crystal  space group  functional  remark  result
Ga₄PAs₂Sb  R3m  DFT (PBEsol)  -  elastic constant C44 35.34 GPa; Poisson's ratio (Hill average) 0.256; Vickers hardness (empirical estimate) 5.784 GPa; longitudinal speed of sound in a polycrystal 4.761 km/s; transverse speed of sound in a polycrystal 2.727 km/s; elastic Debye temperature 315.2 K
Zr₂CrZn₃  R3̄m  MACE-MPA-0 (machine-learned potential)  -  elastic constant C44 58.09 GPa; highest zone-centre vibration of the computed cell 240.6 cm⁻¹; Poisson's ratio (Hill average) 0.301; longitudinal speed of sound in a polycrystal 4.573 km/s; transverse speed of sound in a polycrystal 2.440 km/s; elastic Debye temperature 318.3 K
Ag₂LiAsTe₄  I4̄  DFT (PBEsol)  -  elastic constant C44 5.35 GPa; highest zone-centre vibration of the computed cell 355.4 cm⁻¹; Poisson's ratio (Hill average) 0.414; longitudinal speed of sound in a polycrystal 2.828 km/s; transverse speed of sound in a polycrystal 1.084 km/s; elastic Debye temperature 118.0 K
BaSnS3  R-3c  MACE-MPA-0 (machine-learned potential)  -  elastic constant C44 14.58 GPa; Poisson's ratio (Hill average) 0.374; longitudinal speed of sound in a polycrystal 3.875 km/s; transverse speed of sound in a polycrystal 1.740 km/s; elastic Debye temperature 197.6 K
La2InCu  Fm-3m  DFT (PBEsol)  -  elastic constant C44 17.82 GPa; Poisson's ratio (Hill average) 0.398; longitudinal speed of sound in a polycrystal 3.134 km/s; transverse speed of sound in a polycrystal 1.292 km/s; elastic Debye temperature 145.4 K
Pb₃SnSeTe₃  P4/mmm  PET-OMat-S (machine-learned potential)  -  elastic constant C44 10.56 GPa; Poisson's ratio (Hill average) 0.287; longitudinal speed of sound in a polycrystal 2.975 km/s; transverse speed of sound in a polycrystal 1.626 km/s; elastic Debye temperature 167.4 K
HgLaScCd  F-43m  HSE06 hybrid DFT  -  elastic constant C44 32.39 GPa; Poisson's ratio (Hill average) 0.317; longitudinal speed of sound in a polycrystal 3.495 km/s; transverse speed of sound in a polycrystal 1.811 km/s; elastic Debye temperature 202.9 K
Cd5Cu  P-3m1  PET-MAD-S 1.6 (machine-learned potential)  -  elastic constant C44 12.84 GPa; Poisson's ratio (Hill average) 0.436; longitudinal speed of sound in a polycrystal 2.630 km/s; transverse speed of sound in a polycrystal 0.885 km/s; elastic Debye temperature 111.1 K
TaTe₄  P4/mcc  DFT (PBEsol)  -  elastic constant C44 11.04 GPa; Poisson's ratio (Hill average) 0.273; longitudinal speed of sound in a polycrystal 2.921 km/s; transverse speed of sound in a polycrystal 1.631 km/s; elastic Debye temperature 176.5 K
BaAl₂SnO₆  P3̄m1  SevenNet-0+D3(BJ) (machine-learned potential)  doubtful: the cell is unstable against strain in DFT  elastic constant C44 82.31 GPa; Poisson's ratio (Hill average) 0.353
ordered Cd₀.₈Mg₀.₂Te  R3m  PET-MAD-S 1.6+D3(BJ) (machine-learned potential)  -  elastic constant C44 9.92 GPa; Poisson's ratio (Hill average) 0.370; longitudinal speed of sound in a polycrystal 3.164 km/s; transverse speed of sound in a polycrystal 1.435 km/s; elastic Debye temperature 148.4 K
MgAgIn  F-43m  DFT-LDA  -  elastic constant C44 20.22 GPa; Poisson's ratio (Hill average) 0.371; longitudinal speed of sound in a polycrystal 3.807 km/s; transverse speed of sound in a polycrystal 1.725 km/s; elastic Debye temperature 208.4 K
Pd₂NiSn  P4/mmm  MACE-MPA-0 (machine-learned potential)  -  elastic constant C44 71.76 GPa; Poisson's ratio (Hill average) 0.316; longitudinal speed of sound in a polycrystal 4.619 km/s; transverse speed of sound in a polycrystal 2.394 km/s; elastic Debye temperature 320.5 K
Zr₂MgIn  I4/mmm  MACE-MPA-0 (machine-learned potential)  -  elastic constant C44 76.11 GPa; Poisson's ratio (Hill average) 0.284; longitudinal speed of sound in a polycrystal 4.840 km/s; transverse speed of sound in a polycrystal 2.660 km/s; elastic Debye temperature 314.7 K
Ti₄Ga₂CN  P3̄m1  PET-MAD-S 1.6 (machine-learned potential)  -  elastic constant C44 123.7 GPa; Poisson's ratio (Hill average) 0.180; longitudinal speed of sound in a polycrystal 7.144 km/s; transverse speed of sound in a polycrystal 4.464 km/s; elastic Debye temperature 617.8 K
CaNiSn  P4/nmm  PET-OMat-S (machine-learned potential)  -  elastic constant C44 16.23 GPa; Poisson's ratio (Hill average) 0.307; longitudinal speed of sound in a polycrystal 4.013 km/s; transverse speed of sound in a polycrystal 2.117 km/s; elastic Debye temperature 248.7 K
Cs₂RbRhF₆  R3̄  r2SCAN meta-GGA  doubtful  elastic constant C44 26.07 GPa; highest zone-centre vibration of the computed cell 541.8 cm⁻¹; energy of mixing from Cs3RhF6 and Rb3RhF6 in the R-3 structure -28.90 meV/atom; Poisson's ratio (Hill average) 0.322; longitudinal speed of sound in a polycrystal 3.533 km/s; transverse speed of sound in a polycrystal 1.809 km/s
PtNi₅Sn₂  I4/mmm  SevenNet-l3i5 (machine-learned potential)  -  elastic constant C44 65.55 GPa; Poisson's ratio (Hill average) 0.346; longitudinal speed of sound in a polycrystal 4.557 km/s; transverse speed of sound in a polycrystal 2.210 km/s; elastic Debye temperature 308.8 K
OsPt₄  I4/m  SevenNet-l3i5 (machine-learned potential)  -  elastic constant C44 99.10 GPa; Poisson's ratio (Hill average) 0.381; longitudinal speed of sound in a polycrystal 4.369 km/s; transverse speed of sound in a polycrystal 1.918 km/s; elastic Debye temperature 259.6 K
TaNi2Ga  Fm-3m  DFT (PBEsol)  -  elastic constant C44 93.28 GPa; Poisson's ratio (Hill average) 0.401
Be₂CuGaTe₄  I4̄2m  PET-OMat-S (machine-learned potential)  -  elastic constant C44 39.69 GPa; Poisson's ratio (Hill average) 0.250; longitudinal speed of sound in a polycrystal 4.155 km/s; transverse speed of sound in a polycrystal 2.399 km/s; elastic Debye temperature 270.0 K
Pd₅In  R32  PET-OMat-S (machine-learned potential)  -  elastic constant C44 30.90 GPa; Poisson's ratio (Hill average) 0.375; longitudinal speed of sound in a polycrystal 4.220 km/s; transverse speed of sound in a polycrystal 1.890 km/s; elastic Debye temperature 251.3 K
RuNi₂Zn₃  P4/mmm  MACE-MPA-0 (machine-learned potential)  -  elastic constant C44 102.4 GPa; Poisson's ratio (Hill average) 0.362
MgMn₂P₂  P3̄m1  HSEsol  doubtful  elastic constant C44 30.39 GPa; Poisson's ratio (Hill average) 0.317; longitudinal speed of sound in a polycrystal 5.594 km/s; transverse speed of sound in a polycrystal 2.893 km/s; elastic Debye temperature 363.7 K
KHI₂  R3̄m  vdW-DF2  doubtful: it relaxed to a cell whose proportions differ from the given one's by over 8%  elastic constant C44 -2.00 GPa
Na₃IF₂  P3̄m1  PET-MAD-S 1.6 (machine-learned potential)  -  elastic constant C44 21.93 GPa; Poisson's ratio (Hill average) 0.274; longitudinal speed of sound in a polycrystal 3.886 km/s; transverse speed of sound in a polycrystal 2.168 km/s; elastic Debye temperature 272.0 K
Na₂PbCdCl₆  R3  SevenNet-l3i5 (machine-learned potential)  -  elastic constant C44 10.37 GPa; Poisson's ratio (Hill average) 0.330; longitudinal speed of sound in a polycrystal 3.155 km/s; transverse speed of sound in a polycrystal 1.588 km/s; elastic Debye temperature 175.0 K
Y2AuPd  Fm-3m  DFT (PBEsol)  -  elastic constant C44 34.62 GPa; Drude plasma energy (mean over directions) 5.968 eV; resistivity times mean free path, ρλ (mean over directions) 9.086 10⁻¹⁶ Ω m²; Poisson's ratio (Hill average) 0.353; longitudinal speed of sound in a polycrystal 3.899 km/s; transverse speed of sound in a polycrystal 1.858 km/s
NaLiBe₂Sb₂  P3̄m1  PET-OMAD-S (machine-learned potential)  -  elastic constant C44 9.06 GPa; Poisson's ratio (Hill average) 0.272; longitudinal speed of sound in a polycrystal 3.894 km/s; transverse speed of sound in a polycrystal 2.179 km/s; elastic Debye temperature 268.8 K
CaMg₂SbAs  P3m1  PET-OMAD-S (machine-learned potential)  -  elastic constant C44 34.24 GPa; Poisson's ratio (Hill average) 0.227; longitudinal speed of sound in a polycrystal 4.757 km/s; transverse speed of sound in a polycrystal 2.828 km/s; elastic Debye temperature 317.7 K
Ta₂GaB  R3m  PET-OMAD-S (machine-learned potential)  -  elastic constant C44 118.7 GPa; Poisson's ratio (Hill average) 0.270; longitudinal speed of sound in a polycrystal 4.850 km/s; transverse speed of sound in a polycrystal 2.723 km/s; elastic Debye temperature 368.1 K
ZrTi₂N₃  P4/mmm  PET-OMat-S (machine-learned potential)  -  elastic constant C44 118.1 GPa; Poisson's ratio (Hill average) 0.266; longitudinal speed of sound in a polycrystal 8.626 km/s; transverse speed of sound in a polycrystal 4.869 km/s; elastic Debye temperature 734.0 K